{"formula": "BaSr3Ca2Mo2O12", "sg": "R3m", "xc": "r²SCAN", "calculated density [g/cm³]": 5.03}
{"formula": "C14H10Ag2N2O9", "sg": "C2/c", "xc": "r²SCAN+rVV10", "calculated density [g/cm³]": 2.54}